First-principles data

According to GGA-PBE, Al₄CuRu (I422) (uniaxial strain ε = +0.5% along [110]) has an a-axis length of 6.009 angstrom, a lattice parameter c of 5.166 angstrom, a mass density of 4.853 g/cm3, an average nearest-neighbor distance ⟨dNN⟩ of 2.570 angstrom, a smallest first-neighbour distance of copper of 2.567 angstrom and a longest center-to-vertex distance in the Cu coordination polyhedron of 2.583 angstrom.